Computed values

compound & case & theory & remark & result \\
\hline
amorphous phase of In-Ga-Zn-O with 5:1:6 cation stoichiometry & O atom (bonded to 2 In and 1 Zn; 2.44 Å from the defect) at an O vacancy holding one H (charge -1; as H on metal; the missing O was bonded to 3 In and 1 Ga; nearest metals In at 2.2 Å, In at 2.6 Å, Ga at 2.7 Å, In at 2.8 Å and In at 3.3 Å) & DFT-r2SCAN & not checked against measurements; a learned potential made the glass; it may ionize in a larger cell; metals trap two of the electrons, and in HSE06 such forms are almost never as stable as charge +1; without the cell's charged background, about 0.2 eV higher per unit of positive charge; with the core hole its sign may differ & initial-state O 1s binding-energy shift (relative to its element's mean in the defect-free film) 0.26 eV; initial-state O 1s binding-energy shift (relative to the same atom without the defect) 0.67 eV \\
amorphous oxide of Ga and Zn in the atomic ratio 2:1 & O atom (bonded to 2 Ga and 1 Zn; 3.19 Å from the defect) at an O vacancy (charge +2; the missing O was bonded to 2 Ga and 2 Zn; nearest metals Ga at 2.1 Å, Ga at 2.3 Å, Zn at 2.4 Å, Zn at 2.7 Å and Ga at 3.6 Å) & DFT-r2SCAN & not checked against measurements; a learned potential made the glass; without the cell's charged background, about 0.2 eV higher per unit of positive charge; with the core hole its sign may differ & initial-state O 1s binding-energy shift (relative to its element's mean in the defect-free film) 0.21 eV; initial-state O 1s binding-energy shift (relative to the same atom without the defect) 0.18 eV \\
amorphous oxide of Ga and Zn in the atomic ratio 1:5 & O atom (bonded to 1 Ga and 3 Zn; 2.82 Å from the defect) at an O vacancy (charge 0; the missing O was bonded to 2 Ga and 1 Zn; nearest metals Ga at 1.5 Å, Ga at 1.5 Å, Zn at 2.1 Å, Zn at 3.0 Å and Zn at 3.4 Å) & DFT-r2SCAN & not checked against measurements; a learned potential made the glass; with the core hole its sign may differ & initial-state O 1s binding-energy shift (relative to its element's mean in the defect-free film) 0.51 eV; initial-state O 1s binding-energy shift (relative to the same atom without the defect) -0.09 eV \\
amorphous In-Ga-Zn oxide (In:Ga:Zn = 3:1:1) & O atom (neighbours In at 2.11 Å (which has 5 O), In at 2.16 Å (5 O), In at 2.26 Å (5 O), In at 2.52 Å (6 O)), defect-free, quenched sample 8 & DFT-r2SCAN & not checked against measurements; a learned potential made the glass & initial-state O 1s binding-energy shift (relative to its element's mean in the defect-free film) 0.21 eV \\
amorphous oxide of In and Ga in the atomic ratio 1:5 & O atom (bonded to 1 In and 2 Ga; 3.89 Å from the defect) at interstitial H (charge -1; as a hydroxyl; nearest metals Ga at 2.6 Å, Ga at 2.6 Å, Ga at 2.8 Å, Ga at 2.8 Å and In at 3.0 Å) & DFT-r2SCAN & not checked against measurements; a learned potential made the glass; the structure isn't a minimum in HSE06; metals trap two of the electrons, and in HSE06 such forms are almost never as stable as charge +1; includes a lasting rearrangement of the glass; without the cell's charged background, about 0.2 eV higher per unit of positive charge; with the core hole its sign may differ & initial-state O 1s binding-energy shift (relative to its element's mean in the defect-free film) 0.14 eV; initial-state O 1s binding-energy shift (relative to the same atom without the defect) 0.19 eV \\
amorphous oxide of In and Zn in the atomic ratio 2:1 & O atom (bonded to 2 In and 2 Zn; 3.45 Å from the defect) at an O vacancy holding one H (charge +1; as H on metal; the missing O was bonded to 2 In and 1 Zn; nearest metals Zn at 1.8 Å, In at 2.1 Å, In at 2.6 Å, In at 3.7 Å and Zn at 3.8 Å) & DFT-r2SCAN & not checked against measurements; a learned potential made the glass; includes a lasting rearrangement of the glass; without the cell's charged background, about 0.2 eV higher per unit of positive charge; with the core hole its sign may differ & initial-state O 1s binding-energy shift (relative to its element's mean in the defect-free film) 0.01 eV; initial-state O 1s binding-energy shift (relative to the same atom without the defect) 0.08 eV \\
amorphous phase of In-Ga-Zn-O with 3:2:1 cation stoichiometry & O atom (bonded to 4 In; 2.83 Å from the defect) at an O vacancy holding one H (charge +1; as H on metal; the missing O was bonded to 3 In; nearest metals In at 2.0 Å, In at 2.5 Å, In at 3.2 Å, In at 3.3 Å and Ga at 3.5 Å) & DFT-r2SCAN & not checked against measurements; a learned potential made the glass; without the cell's charged background, about 0.2 eV higher per unit of positive charge; with the core hole its sign may differ & initial-state O 1s binding-energy shift (relative to its element's mean in the defect-free film) 0.29 eV; initial-state O 1s binding-energy shift (relative to the same atom without the defect) 0.01 eV \\
amorphous oxide of In and Zn in the atomic ratio 1:5 & O atom (bonded to 4 Zn; 3.64 Å from the defect) at an O vacancy holding two H (charge 0; as two H on metals; the missing O was bonded to 4 Zn; nearest metals Zn at 1.9 Å, Zn at 1.9 Å, Zn at 2.3 Å, Zn at 2.4 Å and Zn at 3.1 Å) & DFT-r2SCAN & not checked against measurements; a learned potential made the glass; with the core hole its sign may differ & initial-state O 1s binding-energy shift (relative to its element's mean in the defect-free film) -0.07 eV; initial-state O 1s binding-energy shift (relative to the same atom without the defect) -0.04 eV \\